Simulation summary

Within HSE06, VAlO4 in Fd-3m is found to have an average volume per atom of 10.8 Å3/atom.
Within mBEEF, GaNaRb2I4 in P2/m is found to have an average volume per atom of 43.6 Å3/atom.